Simulation summary

When Hg₃STe₂ (space group P3m1) is calculated with PBEsol, the E_f is -0.1 eV atom⁻¹.
We ran PET-MAD-S 1.6 (machine-learned potential) on Li2CdSn (space group Fm-3m) and found that its E_f is -0.3 eV atom⁻¹.
When BiMn₂SbO₆ (space group R3) is calculated with PBE, the E_f is -1.4 eV atom⁻¹.
When LaYGa₂O₆ (space group I4̄2m) is calculated with PBEsol, the E_f is -2.7 eV atom⁻¹.